Simulation summary

At the rev-vdW-DF2 level, Ru(CH2C(CH)CH2) adsorbed on Ru/Si-terminated CsCl-type RuSi(110) shows a shortest bond from adsorbate Ru to surface Si of 2.25 Å, a shortest bond from adsorbate Ru to surface Ru of 2.73 Å, a shortest bond from adsorbate C to surface Ru of 2.05 Å, a longest Ru-C bond length within the adsorbate of 2.18 Å and a longest C-C bond length within the adsorbate of 1.49 Å.